| Formula | Space group | Case | Method | Remark | Result |
|---|---|---|---|---|---|
| Ba6GaBiSb | P-6, no. 174 | - | r2SCAN | - | N(E) within ~0.4 eV of EF 0.973 states/eV per atom; energy of mixing ΔE_mix (reference states: Ba6GaSb2 and Ba6GaBi2, both in space group P-62m) 0.241 meV/atom |
| PtSiGe | P4/mmm | - | PBEsol | - | N(E) within ~0.4 eV of EF 0.357 states/eV per atom |
| B2 TiRu | Pm-3m, no. 221 | - | BEEF-vdW | - | N(E) within ~0.4 eV of EF 0.321 states/eV per atom |
| Ta2WN3 | P-6m2, no. 187 | neutral W monovacancy, 24 atoms/cell | PBEsol | - | N(E) within ~0.4 eV of EF 0.282 states/eV per atom |
| La2Fe2Al2C | C2/m, no. 12 | - | AM05 | - | N(E) within ~0.4 eV of EF 0.786 states/eV per atom |
| Hf4Zr3C7 | Cm, no. 8 | Si replacing C (site 4 of 7), 1 in every 21 substituted | PBEsol | doubtful: the cell isn't fully relaxed | N(E) within ~0.4 eV of EF 0.173 states/eV per atom |
| Y9In3N2 | P-3m1, no. 164 | Fe replacing In (site 2 of 2), 1 in every 6 substituted | PBEsol | - | N(E) within ~0.4 eV of EF 0.717 states/eV per atom; spin polarisation in the vicinity of the Fermi level -10.13 %; total spin magnetic moment of the cell 1.795 μB; largest single-site spin moment (m_max) 2.525 μB |
| Au4Ga3Sn3 | P3m1, no. 156 | neutral Ga-on-Au antisite (site 2 of 4), 40 atoms/cell | LDA | - | N(E) within ~0.4 eV of EF 0.344 states/eV per atom |
| CaCuBN | P4/nmm | Na substituting for Ca, 1 in 8 | r2SCAN | - | N(E) within ~0.4 eV of EF 0.269 states/eV per atom |
| Y6Mg3ZnGa2 | Cm, no. 8 | - | r2SCAN | - | N(E) within ~0.4 eV of EF 0.718 states/eV per atom; polycrystalline shear modulus in the Voigt-Reuss-Hill approximation 33.27 GPa; VRH-averaged elastic modulus E 83.15 GPa; energy of mixing ΔE_mix (reference states: Y3Zn2Ga and Y3Mg2Ga, both in space group P-3m1) -5.094 meV/atom; νH 0.250; polycrystalline P-wave velocity 4.692 km/s |
| Ta2CSeTe | P3m1, no. 156 | N replacing C, 1 in every 7 substituted | r2SCAN+D3(BJ) | - | N(E) within ~0.4 eV of EF 0.234 states/eV per atom |
| SrMo8C9 | R3m, no. 160 | dopants on mutually distant sites | r2SCAN | - | N(E) within ~0.4 eV of EF 0.454 states/eV per atom |
| Nb3Mn5Co3Al | P3m1, no. 156 | neutral Nb-on-Mn antisite (next to 3 Co, 3 Mn and 6 Nb), 36 atoms/cell | r2SCAN | doubtful | N(E) within ~0.4 eV of EF 0.896 states/eV per atom; spin polarisation in the vicinity of the Fermi level -4.25 %; total spin magnetic moment of the cell 17.32 μB; largest single-site spin moment (m_max) 2.378 μB |
| La2Fe2GeSi | P4mm, no. 99 | neutral Fe-on-Ge antisite, 24 atoms/cell | HSE06 | doubtful: the cells may be in different spin or electronic states, so their differences needn't come from the stated change | N(E) within ~0.4 eV of EF 0.418 states/eV per atom; total spin magnetic moment of the cell 23.22 μB |
| La8Ni6CO15 | C2/m, no. 12 | - | HSE06 | - | N(E) within ~0.4 eV of EF 0.043 states/eV per atom; spin polarisation in the vicinity of the Fermi level 87.83 %; largest single-site spin moment (m_max) 0.997 μB |
| AuCu3Zn4 | P4/mmm, no. 123 | neutral Cu-on-Au antisite, 32 atoms/cell | PBEsol | - | N(E) within ~0.4 eV of EF 0.259 states/eV per atom |
| ThSi2-type YSi2 | - | Sb replacing Si, 1 in every 36 substituted | optB88-vdW | - | N(E) within ~0.4 eV of EF 0.416 states/eV per atom |
| Y2CoNi3Ge4 | P-4m2, no. 115 | - | PBEsol | - | N(E) within ~0.4 eV of EF 0.557 states/eV per atom; spin polarisation in the vicinity of the Fermi level -0.05 %; largest single-site spin moment (m_max) 0.648 μB |
| Pd7Cu3 | C2/m | neutral O interstitial, 30-atom cell | r2SCAN | - | N(E) within ~0.4 eV of EF 0.962 states/eV per atom |
| BaRuO3 | P63mc, no. 186 | Fe replacing Ru, 25% Fe doping | PBEsol | doubtful: the cells may be in different spin or electronic states, so their differences needn't come from the stated change | N(E) within ~0.4 eV of EF 0.509 states/eV per atom |
| HfZrSnN | P-6m2, no. 187 | neutral Zr-on-Hf antisite, 32 atoms/cell | SG4 | - | N(E) within ~0.4 eV of EF 0.443 states/eV per atom |
| ordered Ta0.5Nb0.5C | P4/nmm, no. 129 | - | rev-vdW-DF2 | - | N(E) within ~0.4 eV of EF 0.343 states/eV per atom |
| Ba2TiRuO6 | P4/mmm, no. 123 | neutral Ti-on-Ru antisite, 40 atoms/cell | PBEsol | - | N(E) within ~0.4 eV of EF 0.342 states/eV per atom |
| Sc3Ga | Pm-3m, no. 221 | - | LDA | - | N(E) within ~0.4 eV of EF 1.344 states/eV per atom |
| PtNi3Si2 | P4mm | Al substituting for Si (next to 5 Ni and 4 Pt), 1 in 8 | HISS | - | N(E) within ~0.4 eV of EF 0.089 states/eV per atom |
| PdPtGe | P63mc, no. 186 | Al replacing Ge, 1 in every 12 substituted | optPBE-vdW | - | N(E) within ~0.4 eV of EF 0.341 states/eV per atom |
| TiCu2Al | Fm-3m, no. 225 | Ge replacing Ti, 1 in every 8 substituted | HSE06 | - | N(E) within ~0.4 eV of EF 0.267 states/eV per atom |
| La4Ag2O | I4/mmm | neutral La vacancy (next to 1 Ag and 1 O), 35-atom cell | PBEsol | - | N(E) within ~0.4 eV of EF 0.925 states/eV per atom |
| Zr5Si2As | Fmmm, no. 69 | neutral As monovacancy, 32 atoms/cell | HSE06 | - | N(E) within ~0.4 eV of EF 0.702 states/eV per atom |
| La3HfSb5 | P63/mcm, no. 193 | Ca replacing La, 1 in every 12 substituted | PBEsol | doubtful: the average over energy may be far from the value at the Fermi level itself, and can even change the other way | N(E) within ~0.4 eV of EF 0.344 states/eV per atom |
| AgCu6 | R-3, no. 148 | - | PBEsol | - | N(E) within ~0.4 eV of EF 0.300 states/eV per atom |
| rock-salt TaC | Fm-3m | In substituting for Ta, 1 in 27 | HSE03 | - | N(E) within ~0.4 eV of EF 0.241 states/eV per atom |